Crystal	Space group	System	experiment	Theory	Remark	Result
NiCuAl(100) surface	I4mm, tetragonal	5.8 Å film	-	DFT-PBEsol	-	work function 4.4 eV
InScAlN3	P3m1, trigonal	neutral Al on the In site, 24-atom cell, from the pure elements	-	DFT-PBEsol	-	formation energy -2.5 eV
CdH2O2	P-3m1	sheet, 2 layers	-	r²SCAN+rVV10	-	cleavage energy 0.6 J/m²
NbWO4	P-6m2, hexagonal	neutral Nb-site vacancy, 24-atom cell, from the pure elements	-	DFT-r2SCAN	doubtful: it includes the strain energy of another functional's geometry	formation energy 2.6 eV
ordered SnS0.5Se1.5	Pm, monoclinic	sheet, 2 layers	-	PBE+D3	doubtful	electron affinity 5.7 eV
Li3Al2GaO6	C2/m, monoclinic	-	-	DFT-PBE	-	hole mass (harmonic mean over directions) 1.401 m_e; energy of mixing from LiAlO2 and LiGaO2 in the R-3m structure 8.068 meV/atom
Ga2Al2Se3S	P3m1, trigonal	-	-	DFT-HSE06	-	computed widest gap near the Fermi level 1.737 eV; computed gap between filled and empty levels 1.737 eV
WMoS2Se2	Cm, monoclinic	sheet, 1 layer	-	r²SCAN+D3(BJ)	-	ionization potential 5.7 eV
C11b WSi2(110) surface	-	15.9 Å film	WSi2 (hexagonal, P6222): band gap 0.4 eV (film, resistivity vs temperature)	DFT-PBE	-	computed band gap 0.0 eV
ZnSe	-	(110) film, about 8 Å thick	-	revTPSS	-	electron affinity 3.6 eV
W5Re2(110) surface	C2/m, monoclinic	12.9 Å film	-	DFT-PBEsol	-	computed band gap 0.0 eV
4H-SiC(10-10) surface	-	5.3 Å film, hydrogen-capped	-	DFT-PBEsol	-	electron affinity 2.0 eV
2H-NbSe2	P63/mmc	neutral Se interstitial, 24-atom cell, Nb-rich	-	PBE+D3(BJ)	-	formation energy 3.0 eV
Si6Sn5Ge	P31m, trigonal	-	-	PET-OMat-S (machine-learned potential)	-	longitudinal speed of sound in a polycrystal 4.924 km/s; transverse speed of sound in a polycrystal 2.929 km/s; elastic Debye temperature 322.5 K
In3Ga2P3As2	Cm, monoclinic	neutral As-site vacancy (next to 3 Ga and 1 In), 30-atom cell, from the pure elements	-	DFT (LDA)	doubtful: it includes the strain energy of another functional's geometry	formation energy 3.3 eV
cubic CaF2(110) surface	-	9.4 Å film	-	DFT-PBE	-	electron affinity 0.8 eV
fluorite-type AuGa2(111) surface	-	3.5 Å film	-	DFT-r2SCAN	-	density of states within about 0.2 eV of the Fermi level 0.357 states/eV per atom
ordered Zr0.2Ti0.8N(001) surface	Immm, orthorhombic	15.3 Å film	-	DFT-PBE	-	density of states within about 0.2 eV of the Fermi level 0.459 states/eV per atom
MoGeSi	I4mm	(110) surface, 11.6 Å film	-	revPBE	doubtful: it includes the strain energy of another functional's geometry	surface energy 1.8 J/m²
InAlO3	R3c	-	-	DFT-r2SCAN	-	lattice constant a 5.145 Å; lattice constant c 13.32 Å; density 6.194 g/cm³; mean distance to the nearest neighbour 1.930 Å; mean distance from In to its 6 nearest neighbours 2.195 Å
HfSiO4	Fmmm, orthorhombic	-	HfSiO4 (hafnon (zircon structure), I41/amd): formation enthalpy -2050.6 kJ/mol (298 K, drop solution calorimetry)	MACE-MPA-0 (machine-learned potential)	-	formation energy -3.1 eV per atom
α-quartz GeO2(0001) surface	P3_121, trigonal	9.5 Å film	bulk GeO2 (hexagonal, quartz type, P3121): band gap 6.6 eV	PBE0@PBE	-	computed band gap 6.2 eV
HfTaSe4	P-3m1	neutral Hf vacancy, 24-atom cell	-	r²SCAN+rVV10	-	density of states within about 0.4 eV of the Fermi level 0.586 states/eV per atom
InGaSe3(11-20) surface	R3c, rhombohedral	13.6 Å film	-	DFT-r2SCAN	-	electron affinity 5.3 eV
Ba3TiO5	I4/mcm, tetragonal	neutral O-site vacancy (6-fold site), 36-atom cell	-	DFT (LDA)	-	mean outward shift of the defect site's first shell of neighbours 0.082 Å; largest shift of a host atom 0.228 Å
YAs	-	(001) film, about 12 Å thick, with Sc for the outermost Y	-	DFT-HSE06	-	computed band gap 0.0 eV
B2NAs	C2/m	(010) surface, 4.0 Å film	-	DFT-PBEsol	-	surface energy 1.5 J/m²
MgGaAlSe4	I-4	neutral Mg interstitial, 35-atom cell, from the pure elements	-	PET-OMAD-S (machine-learned potential)	-	formation energy -0.2 eV
BaNb2V2O11	R-3m, rhombohedral	neutral Li at an interstitial site, 32-atom cell	-	LDA+U	doubtful	net spin moment of the cell 0.236 μB; largest spin moment on one atom 0.076 μB
Li2O	Fm-3m	(111) surface, 13.2 Å film	-	DFT-r2SCAN	-	computed smallest direct gap 3.491 eV
rock-salt HfC	-	-	formation enthalpy -230.1 kJ/mol, or -1.192 eV/atom (298 K)	DFT-PBEsol	-	formation energy -1.0 eV per atom
WSTe	R3m, rhombohedral	sheet, 1 layer	-	DFT (LDA)	doubtful	electron affinity 3.2 eV